Simulation summary

With TPSS, we obtain for LaAg2GeSi in I4mm (+2.4% biaxial strain in the (001) plane, other dimensions held) a mean density of states in a window of roughly ±0.2 eV centred on EF of 0.281 states/eV per atom.